Computed values

## CoGeNS2 (P4/mmm)
r2SCAN+rVV10 results
density: 3.37 g/cm³
energy above competing phases: 241 meV/atom
cohesive energy: 4.17 eV/atom
states at Fermi level: 0.17 per eV per atom

## CCr3Zn3 (Fd-3m)
r2SCAN results
density: 7.15 g/cm³
energy above competing phases: 98 meV/atom
cohesive energy: 3.19 eV/atom
states at Fermi level: 0.23 per eV per atom

## Ge3SiTe5 (P2_1/c)
r2SCAN results
density: 5.03 g/cm³
energy above competing phases: 12 meV/atom
cohesive energy: 3.14 eV/atom

## LiSrP (P63/mmc)
r2SCAN results
density: 3.13 g/cm³
cohesive energy: 3.41 eV/atom